Calculated properties

When HfSnS₂Te₂ (P3̄m1) (+2% biaxial strain in the (0001) plane) is calculated with rev-vdW-DF2, the density of states within about 0.2 eV of the Fermi energy is 0.196 states/eV per atom and the ⟨σ_∥⟩ (tension positive) is 2.089 GPa.
We ran TASK on Cr₃NbZr₂N₆ (P3m1) (on the lattice of Cr3NbTi2N6) and found that its density of states within about 0.4 eV of the Fermi energy is 0.217 states/eV per atom, its spin polarization near E_F is -13.64 % and its maximum site-projected spin moment is 2.745 Bohr magnetons.
When CdY (Pm3̄m) (on the lattice of ZnY) is calculated with PBEsol, the stiffness matrix element C44 is 65.14 GPa and the ν (Hill average) is 0.364.
We ran PBEsol on FeNiB₂ (Amm2) and found that its calculated E_gap is 0.00 eV.
When ZrTiZnGa (I4̄m2) (-1.2% biaxial strain in the (001) plane) is calculated with PBEsol, the density of states within about 0.2 eV of the Fermi energy is 0.775 states/eV per atom, the mean Fermi speed is 3.442 10⁵ m/s, the energy difference ΔE with respect to the unstrained lattice is 2.181 meV per atom and the ⟨σ_∥⟩ (tension positive) is -1.609 GPa.
We ran r²SCAN on In₅BP₄Sb₂ (Pm) and found that its calculated E_gap is 0.19 eV.
We ran r²SCAN on InCuFe₂Te₄ (I4̄2m) and found that its density of states within about 0.2 eV of the Fermi energy is 0.198 states/eV per atom and its maximum site-projected spin moment is 3.126 Bohr magnetons.
We ran PBEsol+D3 on SrGeF (R3̄m) and found that its stiffness matrix element C13 is 34.90 GPa, its stiffness matrix element C33 is 99.50 GPa, its stiffness matrix element C44 is 41.87 GPa, its ν (Hill average) is 0.251, its polycrystalline longitudinal elastic wave velocity v_l is 4.786 km s⁻¹ and its polycrystalline shear wave velocity is 2.760 km s⁻¹.
We ran SevenNet-l3i5 (machine-learned potential) on Sn₅C₄O (R3̄m) (remark: without LO-TO splitting) and found that its highest-frequency Γ mode without LO–TO splitting is 408 cm⁻¹.
We ran LDA on CH3N3O2Se (P-1) (at 6 GPa) and found that its average volume per atom is 9.1 A^3/atom.
When Rb₂SBr₄ (I4/mmm) (+4.5% shear strain between [100] and [001]) is calculated with rSCAN, the electron band mass is 0.75 m_0.
When KInO₂ (R3̄m) (on the lattice of AgInO2) is calculated with optPBE-vdW, the stiffness matrix element C11 is 185.6 GPa, the stiffness matrix element C12 is 75.38 GPa, the stiffness matrix element C13 is 114.9 GPa, the stiffness matrix element C33 is 379.1 GPa and the stiffness matrix element C44 is -80.07 GPa.
When VTi2Si2C5 (P3m1) (+3% biaxial strain in the (11-20) plane) is calculated with HSE06 (remark: doubtful: the cells may be in different spin or electronic states, so their differences needn't come from the stated change), the magnetic moment is 0.10 μ_B/atom.
When Ba₂Li₆In (P3̄m1) (-1.5% uniaxial strain along [0001]) is calculated with HISS, the average volume per atom is 29.5 A^3/atom.
We ran r2SCAN+D3(BJ) on HfSe₃ (P2₁/m) (+0.75% uniaxial strain along [010]) and found that its average volume per atom is 23.5 A^3/atom.
We ran MACE-MPA-0+D3(BJ) (machine-learned potential) on Cu₂SrCaMg₂Si₂N₆ (C2) (remark: without LO-TO splitting) and found that its highest-frequency Γ mode without LO–TO splitting is 861 cm⁻¹.